Calculated properties

At the RPBE//rev-vdW-DF2 level, *SiCl<sub>4</sub> → *SiCl<sub>3</sub> + *Cl on t-MoSi<sub>2</sub>(112) (tetragonal phase, Si-terminated) (remark: not checked against measurements) shows a ΔE<sub>r</sub> (each adsorbed species calculated separately) of -1.36 eV.
According to HSE06 on r²SCAN geometries, an O atom (bonded to 1 In, 1 Ga and 1 Zn at 1.81 to 2.38 Å) in a-In–Ga–Zn–O with cation ratio In:Ga:Zn = 3:2:1 (defect-free, quenched sample 2) (remark: such values missed their lab check; a learned potential made the glass) has a ¹⁷O quadrupolar coupling constant C_Q of -3.84 MHz.
At the HISS level, a peroxy linkage formed by self-trapped holes (charge state +2) in an amorphous oxide of In and Ga in the atomic ratio 1:1 (on atoms within a few Å of an O site at the top of the valence band, originally bonded to Ga at 1.88 Å, In at 2.06 Å, In at 2.08 Å, Fermi level at the conduction band minimum, against the perfect film) (remark: a learned potential made the glass; not checked against measurements, and a related check on crystals missed; one site in one model) shows a formation energy at charge +2 of 4.45 eV.
According to r²SCAN+rVV10, a surface O atom (bonded to Si, and to Al of the adsorbate; 0.3 Å below the adsorbate-free surface's top heavy atom) beside reacted Al(NEt2)3 (turned into C12H31AlN3 (with H from the slab, on O)) on (101) face of alpha-cristobalite SiO<sub>2</sub> carrying 4.9 hydroxyls per square nanometre as single silanols (coverage 0.61 per nm²) (remark: other products may be lower) has an O–Si bond length of 1.59 angstrom and an O–Al bond length to the adsorbate of 1.75 angstrom.
According to r²SCAN+rVV10, an O atom (bonded to H and C, and to Ir of the surface; donating an H bond to O) of intact adsorbed EtOH on Ir(111)-(2×2) with 0.25 ML of O in fcc sites (coverage 0.98 per nm²) has an O–H bond length of 0.97 angstrom, an O–C bond length of 1.46 angstrom, an O–Ir bond length to the surface of 2.21 angstrom, a length of the hydrogen bond donated to oxygen, measured between H and the acceptor of 2.06 angstrom and a vertical position with respect to the top non-H surface atom prior to adsorption of 1.0 angstrom.
At the RPBE//rev-vdW-DF2 level, the reaction COOH* → COH* + O* on Ru(0001) shows an intrinsic activation energy of the surface step, from the adsorbed reactant of 1.30 eV.
According to PBE0-D3(BJ)//ωB97X-D3(BJ), gaseous AlH3(PMe3) (name: trihydrido(trimethylphosphine)aluminium) (remark: not checked against measurements; the ion is at best metastable) has an E(neutral) − E(anion) at the optimised anion geometry (weakly bound fragments) of 1.34 eV.
At the scalar-relativistic Hartree-Fock level, an isolated neutral Mg–Cr atom pair (lowest electronic state found, head-on collision, by centre-of-mass energy) (remark: not checked against measurements) shows a distance of closest approach r<sub>0</sub> at E = 1 eV of 2.327 angstrom, a distance of closest approach r<sub>0</sub> at E = 3 eV of 1.946 angstrom, a distance of closest approach r<sub>0</sub> at E = 10 eV of 1.516 angstrom, a distance of closest approach r<sub>0</sub> at E = 30 eV of 1.197 angstrom, a distance of closest approach r<sub>0</sub> at E = 100 eV of 0.905 angstrom and a distance of closest approach r<sub>0</sub> at E = 300 eV of 0.637 angstrom.